| Formula | Space group | System | Functional | Remark | Log10 of the equilibrium pairing constant (the pairs' concentration over the product of the lone atoms', all per host atom, in dilute solution at 100 °C) | Log10 of the equilibrium pairing constant (the pairs' concentration over the product of the lone atoms', all per host atom, in dilute solution at 400 °C) |
|---|---|---|---|---|---|---|
| Cu | Fm-3m | F-H pair (F on Cu's site and interstitial H), 108-site supercell | r2SCAN | not checked against measurements; only an order of magnitude, with no vibrational entropy | 3.4 | 1.7 |